First-principles data

At the r²SCAN + a Boltzmann size-effect model level, NiB [Cmcm] ((011) top surface, current along [100], single crystal with fully diffuse surfaces) (remark: not checked against measurements; its bulk resistivity comes from a calculation that missed its lab check) shows a thin-film resistivity at 295 K and 5 nm thickness of 31.0 uOhm cm, a thin-film resistivity at 295 K and 10 nm thickness of 21.4 uOhm cm and a thin-film resistivity at 295 K and 20 nm thickness of 16.2 uOhm cm.

At the PBEsol + a Boltzmann size-effect model level, Al6Re [Cmcm] (single-crystalline, specularity parameter p = 0, average over crystal orientations) (remark: not checked against measurements; its bulk resistivity comes from a calculation that missed its lab check) shows a thin-film resistivity at 295 K and 5 nm thickness of 88.7 uOhm cm, a thin-film resistivity at 295 K and 10 nm thickness of 71.0 uOhm cm, a thin-film resistivity at 295 K and 20 nm thickness of 61.8 uOhm cm and a thin-film resistivity at 295 K and 50 nm thickness of 56.4 uOhm cm.

According to PBEsol + a Boltzmann size-effect model, YRu2Si2 [I4/mmm] (single-crystalline, specularity parameter p = 0, average over crystal orientations) (remark: not checked against measurements; its bulk resistivity comes from a calculation that missed its lab check) has a thin-film resistivity at 295 K and 5 nm thickness of 28.6 uOhm cm, a thin-film resistivity at 295 K and 10 nm thickness of 22.2 uOhm cm, a thin-film resistivity at 295 K and 20 nm thickness of 18.8 uOhm cm and a thin-film resistivity at 295 K and 50 nm thickness of 16.9 uOhm cm.

At the RPBE + a Boltzmann size-effect model level, RhZn [Pm-3m] (averaged over orientations, single crystal with fully diffuse surfaces) (remark: not checked against measurements; its bulk resistivity comes from a calculation that missed its lab check) shows a thin-film resistivity at 295 K and 5 nm thickness of 12.7 uOhm cm, a thin-film resistivity at 295 K and 10 nm thickness of 9.31 uOhm cm, a thin-film resistivity at 295 K and 20 nm thickness of 7.46 uOhm cm and a thin-film resistivity at 295 K and 50 nm thickness of 6.31 uOhm cm.

According to r²SCAN + a Boltzmann size-effect model, ZrSi2-type HfSi2 (J ∥ [10-1] on (101), single crystal, Fuchs-Sondheimer-type diffuse surfaces with p = 0) (remark: not checked against measurements; its bulk resistivity comes from a calculation that missed its lab check) has a thin-film resistivity at 295 K and 5 nm thickness of 29.8 uOhm cm, a thin-film resistivity at 295 K and 10 nm thickness of 21.6 uOhm cm and a thin-film resistivity at 295 K and 20 nm thickness of 17.1 uOhm cm.

According to r²SCAN + a Boltzmann size-effect model, Ca2MgPd2 [Immm] ((110) top surface, current in that plane and perpendicular to [1-11], single crystal with fully diffuse surfaces) (remark: not checked against measurements; its bulk resistivity comes from a calculation that missed its lab check) has a thin-film resistivity at 295 K and 5 nm thickness of 21.6 uOhm cm, a thin-film resistivity at 295 K and 10 nm thickness of 14.9 uOhm cm and a thin-film resistivity at 295 K and 20 nm thickness of 11.3 uOhm cm.

According to r²SCAN + a Boltzmann size-effect model, Li2MgIn [Fm-3m] (J ∥ [1-10] on (110), single crystal, Fuchs-Sondheimer-type diffuse surfaces with p = 0) (remark: not checked against measurements; its bulk resistivity comes from a calculation that missed its lab check) has a thin-film resistivity at 295 K and 5 nm thickness of 20.1 uOhm cm, a thin-film resistivity at 295 K and 10 nm thickness of 14.8 uOhm cm and a thin-film resistivity at 295 K and 20 nm thickness of 11.8 uOhm cm.

At the r²SCAN + a Boltzmann size-effect model level, fully lithiated graphite (LiC6) (single-crystalline, (0001) top surface, in-plane current with I ⟂ [11-20], specularity parameter p = 0 at all surfaces) (remark: not checked against measurements; its bulk resistivity comes from a calculation that missed its lab check) shows a thin-film resistivity at 295 K and 5 nm thickness of 7.15 uOhm cm, a thin-film resistivity at 295 K and 10 nm thickness of 4.80 uOhm cm and a thin-film resistivity at 295 K and 20 nm thickness of 3.51 uOhm cm.